DFT results

Crystal; Space group; Theory; Frequency of the strongest IR mode [1/cm]; Absolute infrared intensity of the most intense band [km/mol]; Total IR intensity [km/mol]; Frequency of the highest polar LO mode [1/cm]
NaGaTe2 (sodium gallium telluride); I4/mcm, #140; r2SCAN+rVV10 and r2SCAN; 182; 300; 814; 218
BaCu2F8 (barium copper fluoride); C2, #5; r2SCAN; 634; 470; 1817; 686
RbYbBr3 (rubidium ytterbium bromide); Pnma, #62; r2SCAN+rVV10 and r2SCAN; 152; 61.9; 336; 177
NaBa3BiO6 (sodium barium bismuth oxide); R-3c, #167; r2SCAN; 267; 1123; 6809; 552
Ge2B2O5; P1; r2SCAN; 1318; 707; 8880; 1418
(H3O)CdCl3; Pnma, #62; r2SCAN+rVV10 and r2SCAN; 2719; 3464; 10526; 3222
MoO(SO4); P-1; r2SCAN+U and HSE06; 680; 1972; 7837; 1264
Li2AgSb (lithium silver antimonide); F-43m, #216; r2SCAN; 193; 1413; 1631; 305